Computed values

With r2SCAN+rVV10, we obtain for EuPO3 (P312) an average volume per atom of 15.6 Å3/atom. Calculations on SnAgCa (Pnma) with r2SCAN meta-GGA yield a calculated band gap of 0.00 eV. Calculations on YYbAs (I4/mmm) with r2SCAN+rVV10 yield a magnetic moment of 0.00 μB per atom. With HSEsol, we obtain for Cd2TlCl5 (P-3m1) a ΔH_f of -1.16 eV/atom. As measured, CaMg(CO3)2 (R-3) has a formation enthalpy of -2326.3 kJ/mol (298.15 K). Calculations on dolomite CaMg(CO3)2 (R-3) with DFT (PBE) yield a ΔH_f of -2.16 eV/atom. With r2SCAN+rVV10, we obtain for Pd3Te4 (R-3m) (species: Te) a reaction energy for loss of tellurium as a solid of 0.30 eV/atom and a relative mass loss Δm/m_0 for the first Te removal step of 30.8 %. Experimentally, V2O3 (R-3c) has a density of 4.87 g/cm³ (corundum, given as specific gravity). Calculations on corundum-type divanadium trioxide with r2SCAN+U yield a density of 4.90 g/cc and an energy relative to competing phases of -37 meV atom⁻¹. With r2SCAN meta-GGA, we obtain for SrZn2F2 (P-3m1) an average volume per atom of 18.4 Å3/atom. Calculations on NaCr4O2N3 (R-3m) (double counting: following, kelvin: 600) with PBEsol+DMFT at 600 K, paramagnetic yield a DMFT gap in the paramagnetic phase of 1.0 eV, a largest long-lived local moment along one axis in paramagnetic DMFT of 2.9 μ_B and a maximum DMFT instantaneous local moment √⟨m_z²⟩ of 3.03 μ_B. Calculations on InAg3Cs2Se4 (P42/nnm) with r2SCAN+rVV10 yield a ΔH_f of -0.77 eV/atom. Calculations on rocksalt-derived NbMg2N3 (C2/m) with r2SCAN meta-GGA yield an average volume per atom of 10.4 Å3/atom. Calculations on YFeB4 (Cmmm) (no spin) with r2SCAN meta-GGA yield an average volume per atom of 9.4 Å3/atom. In the lab, Al0.5In0.5P (alloy, F-43m) shows a smallest direct gap of 2.61 eV (film, 6e+17 carriers per cm³, p-type cladding layer in laser structure, photoreflectance). With r2SCANh, we obtain for AlInP2 (Pmc21) a calculated band gap of 2.29 eV. With r2SCAN linear response, mean field, we obtain for Ir2Ba2Na2O9 (P-3m1) (transition: Néel) a mean-field Néel temperature T_N from linear-response theory of 401 K. With r2SCAN+rVV10, we obtain for RuCs3O4 (Imm2) an average volume per atom of 23.8 Å3/atom. With r2SCAN meta-GGA, we obtain for TaTlB2O6 (Ama2) a density of 5.96 g/cc, an energy relative to competing phases of 7 meV atom⁻¹ and an E_coh of 6.49 eV/atom. Calculations on Zr4Ti3W5 (Amm2) with DFT (PBE) yield a density of 10.59 g/cc, an E_coh of 6.93 eV/atom and an electronic DOS g(E_F) of 1.56 per eV per atom. With r2SCAN meta-GGA, we obtain for uranic oxide (Pnma) a magnetic moment of 0.00 μB per atom. With r2SCAN+D4, we obtain for Ga3SiCl6 (R3) a magnetic moment of 0.00 μB per atom. Calculations on Mg9S8F2 (P-4m2) with DFT (PBE) yield a ΔH_f of -1.73 eV/atom. With r2SCAN meta-GGA, we obtain for In2AgLiTe4 (I-4) an average volume per atom of 33.7 Å3/atom. With DFT (PBE), we obtain for CuK2As (Cmcm) an average volume per atom of 28.8 Å3/atom. When CdIn2Se4 (P-42m) is measured, the density is 5.54 g/cm³ (direct experimental density, not x-ray). Calculations on pseudocubic cadmium indium selenide with r2SCAN meta-GGA yield a density of 5.32 g/cc, an energy relative to competing phases of -23 meV atom⁻¹ and an E_coh of 3.02 eV/atom. Calculations on RbCsB11C (P4mm) with r2SCAN meta-GGA yield a B p-projected N(E_F) of 0.148 per eV per atom of any kind.